crystal, symmetry, method, calculated band gap [eV], experiment
aluminum antimonate, "I4_1md, #109", HSE06 hybrid DFT, 3.46, -
YbNi2Al3, "P6/mmm, #191", r2SCAN meta-GGA, 0.00, -
rutile TiO2, P42/mnm, HSE06 hybrid DFT, 3.38, "band gap 3.0 eV (rutile, direct)"
bismuth triiodide, "C2/m, #12", HSE06 hybrid DFT, 2.22, BiI3 (R-3): band gap 1.67 eV